formula; symmetry; case; method; remark; result; expt.
NbLi4KO5; P-1; Mo incorporated on the Nb sublattice, 1-in-4 replacement; DFT (PBEsol); doubtful; largest spin moment on one atom 0.401 μB; -
Al3La3N2O6; Cm; neutral La vacancy (next to 1 N and 3 O), 28 atoms per supercell; DFT (PBEsol); -; "mean outward shift of the defect site's first shell of neighbours 0.152 Å; largest shift of a host atom 0.296 Å"; -
Al3PAs2 (100); I-4m2; 5.9 Å thick film; HSE06@PBE; -; ionization energy 5.86 eV; -
InGaS3; C2/m; (100) surface, 8.0 Å film; DFT (r2SCAN); -; surface energy 0.31 J/m2; -
baddeleyite (ZrO2); -; (010) surface, 7.9 Å thick film; DFT (PBE); -; "mean distance to the nearest neighbour 2.028 Å; distance between the film's outermost nuclei 6.836 Å; shortest distance between two atoms 1.933 Å"; -
ZrTi2N3; Immm; (001) surface, 9.2 Å film; DFT (r2SCAN); -; "mean distance to the nearest neighbour 2.100 Å; distance between the film's outermost nuclei 7.701 Å; shortest distance between two atoms 2.034 Å"; -
wurtzite InN; P63mc; C substituting for N, 1 in 18; DFT (PBEsol); -; "lattice constant a 3.531 Å; lattice constant c 5.728 Å; mean distance from the doped site to its 4 nearest neighbours 2.160 Å; change in volume per atom 0.448 %"; -
PdSeS (001); P2_1/c; 11.6 Å thick film; DFT (PBE); doubtful: it includes the strain energy of another functional's geometry; surface energy 0.44 J/m2; -
W2Ni3Si; P63/mmc; (10-10) surface, 12.3 Å film; DFT (PBEsol); -; work function 4.38 eV; -
MnPd4Zn; P21/m; (010) surface, 4.1 Å film; DFT (r2SCAN); not the ground state; net moment 0.83 μB/atom; -
Ti3CN2; P-3m1; -; BLYP; -; density of states within about 0.4 eV of the Fermi level 0.379 states/eV per atom; -
Sn2STe (010); Cm; 6.4 Å thick film; HSE06@PBE; doubtful: the step to a band edge, which was taken from another method's bands, may not hold here; ionization energy 4.44 eV; -
ferrite (Fe); -; -; DFT (PBE); -; "density of states within about 0.4 eV of the Fermi level 0.935 states/eV per atom; spin polarisation near the Fermi level 32.11 %; largest spin moment on one atom 2.236 μB"; ordered moment 2.18 μB (for Fe, spin moment, 3d plus 4s, neutron diffraction)
HfZr3Si4C8; Cm; -; PET-MAD-S 1.6 (machine-learned potential); -; "shear modulus (Hill average) 51.74 GPa; Young's modulus (Hill average) 140.7 GPa; highest zone-centre vibration of the computed cell 891.7 cm⁻¹; energy of mixing from HfSiC2 and ZrSiC2 in the Cm structure 5.643 meV/atom; Poisson's ratio (Hill average) 0.360; longitudinal speed of sound in a polycrystal 6.631 km/s"; -
h-MgO (11-20); P6_3/mmc; 3.5 Å thick film; PET-OMAD-S (machine-learned potential); -; surface energy 1.25 J/m2; MgO (Fm-3m): mean surface energy 1.2 J/m² (approximate)
Na2Se3; Cmc2_1; -; PET-MAD-S 1.6 (machine-learned potential); -; lowest optical phonon at the zone centre (negative if imaginary) 10.71 cm⁻¹; -
Se2S; C2; -; PET-OMat-S (machine-learned potential); doubtful: it includes the strain energy of another functional's geometry; energy of mixing from Se and S in the P3121 structure 30.25 meV/atom; -
PtSnSe4; Imma; In incorporated on the Pt sublattice, 1-in-4 replacement; PW91; doubtful: it includes the strain energy of another functional's geometry; substitution energy 0.04 eV; -
wurtzite MgTe (11-20); -; 11.5 Å thick film; r2SCAN+D4; -; ionization energy 6.14 eV; -
InGa3PSb3; Cm; -; DFT (PBEsol); -; "density of states within about 0.4 eV of the Fermi level 0.073 states/eV per atom; energy of mixing from In4PSb3 and Ga4PSb3 in the Cm structure 27.22 meV/atom"; -
HfTiSi2; P21/m; (010) surface, 5.6 Å film; DFT (PBE); -; work function 3.94 eV; -
cinnabar HgTe (10-10); -; 5.5 Å thick film; PBEsol+D3(BJ); -; electron affinity 3.74 eV; HgTe (F-43m): electron affinity 5.5 eV
AlSc3N4; C2/m; neutral Sc vacancy (site 1 of 2), 32 atoms per supercell; DFT (r2SCAN); -; "mean outward shift of the defect site's first shell of neighbours 0.138 Å; largest shift of a host atom 0.199 Å"; -
Ga2TeSe; R3m; ultrathin sheet, 3 monolayers; r2SCAN+D3(BJ); -; "mean distance to the nearest neighbour 2.497 Å; height between the outermost atoms 21.39 Å; mean spacing of the layers 8.274 Å"; -